Computed values

Crystal & Space group & Functional & m$_{e}$* [m0] \\
\hline
BaEuCu$_{2}$S$_{2}$F$_{2}$ & P4mm & r2SCAN meta-GGA & 0.53 \\
KAgMnI$_{4}$ & I-4 & r2SCAN+U+rVV10 & 0.64 \\
CsCaTiBr$_{6}$ & C2 & r2SCAN+U+rVV10 & 16.00 \\
PbGa$_{2}$NpBr$_{8}$ & P2/m & r2SCAN+rVV10 & 21.00 \\
RbAgTmCl$_{5}$ & C2/c & r2SCAN+rVV10 & 0.54 \\
C$_{15}$H$_{18}$ClNO & P-1 & r2SCAN+rVV10 & 4.60 \\
AsP$_{2}$O$_{7}$ & P1 & r2SCAN meta-GGA & 4.70 \\
La6Ti3S14 & P3 & r2SCAN meta-GGA & 9.30 \\
CsHF & I4/mmm & r2SCAN+rVV10 & 0.80 \\
Tl2CuMnS4 & Fddd & r2SCAN meta-GGA & 1.50 \\
N3PZr & C2/c & r2SCAN meta-GGA & 0.92 \\
CaHf(PO4)2 & P-3m1 & r2SCAN meta-GGA & 0.72 \\
Na2PdP2O7 & C2/c & r2SCAN meta-GGA & 6.10 \\
Rb$_{3}$Sc$_{2}$PuS$_{6}$ & C2/m & r2SCAN+rVV10 & 8.20 \\
C9H18CoN3OS2 & P-1 & r2SCAN+rVV10 & 19.00 \\
NaPtIrO$_{4}$ & Imma & r2SCAN meta-GGA & 0.80 \\